First-principles data

crystal	system	theory	remark	result
near-interfacial V_O defect containing 2 added H atoms, a-HfO2 on a-In3GaZn2O8	0.5 Å into the amorphous In3GaZn2O8 from interface 1	r2SCAN	one site in one model; a lower structure may be missing; not checked against measurements	total binding energy with respect to 2 isolated H atoms (positive = stable), with the charge state held at +2 5.84 eV; total energy gain from adding 2 free H atoms, with the Fermi level in the middle of the gap of amorphous In3GaZn2O8 5.84 eV
near-interfacial V_O defect containing 2 added H atoms, a-HfO2 on a-InGaZnO4	2.4 Å into the amorphous InGaZnO4 from interface 1	HISS	one site in one model; includes a wider rearrangement of the stack; a lower structure may be missing; not checked against measurements	total binding energy with respect to 2 isolated H atoms (positive = stable), with the charge state held at +2 4.67 eV
near-interfacial V_O defect containing 2 added H atoms, a-HfO2 on a-InGa3Zn2O8	6.3 Å into the amorphous InGa3Zn2O8 from interface 1	r2SCAN	one site in one model; the passivant doesn't stay bonded at the defect; a nearby site is lower; a lower state of another sort isn't counted; not checked against measurements	energy released on binding 2 free H atoms, for E_F = E_CBM of amorphous InGa3Zn2O8 5.48 eV
near-interfacial V_O defect containing 2 added H atoms, a-Al2O3 on a-InGaZn4O7	5.2 Å into the amorphous Al2O3 from interface 1	HISS	one site in one model; not checked against measurements	total binding energy with respect to 2 isolated H atoms (positive = stable), with the charge state held at 0 5.74 eV
near-interfacial V_O defect containing 2 added H atoms, a-Al2O3 on a-SiO2	1.2 Å into the amorphous Al2O3 from interface 1	HISS	one site in one model; a nearby site is lower; a lower state of another sort isn't counted; includes a wider rearrangement of the stack; a lower structure may be missing; the passivant doesn't stay bonded at the defect; an unsure charge correction; not checked against measurements	binding energy against dissociation into 2 free H atoms (positive = bound), at E_F = E_V of amorphous Al2O3 11.08 eV
near-interfacial V_O defect containing 2 added H atoms, a-Al2O3 on a-InGaZnO4	2.4 Å into the amorphous InGaZnO4 from interface 1	HSE06	one site in one model; a nearby site is lower; a lower state of another sort isn't counted; a lower structure may be missing; the passivant doesn't stay bonded at the defect; includes a wider rearrangement of the stack; not checked against measurements	binding energy against dissociation into 2 free H atoms (positive = bound), at E_F = E_V of amorphous InGaZnO4 10.70 eV; total energy gain from adding 2 free H atoms, with the Fermi level in the middle of the gap of amorphous InGaZnO4 8.07 eV
near-interfacial V_O defect containing 2 added H atoms, a-HfO2 on a-InGaZn4O7	0.9 Å into the amorphous InGaZn4O7 from interface 2	r2SCAN	one site in one model; not checked against measurements	total binding energy with respect to 2 isolated H atoms (positive = stable), with the charge state held at 0 4.32 eV
an O vacancy with added 2 H near the interface of amorphous SiO2 on amorphous InGaZnO4	1.3 Å into the amorphous InGaZnO4 from interface 1	r2SCAN	one site in one model; a lower structure may be missing; the passivant doesn't stay bonded at the defect; includes a wider rearrangement of the stack; an unsure charge correction; not checked against measurements	binding energy against dissociation into 2 free H atoms (positive = bound), at E_F = E_V of amorphous InGaZnO4 8.84 eV; total energy gain from adding 2 free H atoms, with the Fermi level in the middle of the gap of amorphous InGaZnO4 7.33 eV; energy released on binding 2 free H atoms, for E_F = E_CBM of amorphous InGaZnO4 5.82 eV
near-interfacial V_O defect containing 2 added H atoms, a-Al2O3 on a-InGa3Zn2O8	0.4 Å into the amorphous Al2O3 from interface 2	HSE06	one site in one model; a nearby site is lower; a lower state of another sort isn't counted; includes a wider rearrangement of the stack; not checked against measurements	total binding energy with respect to 2 isolated H atoms (positive = stable), with the charge state held at 0 4.97 eV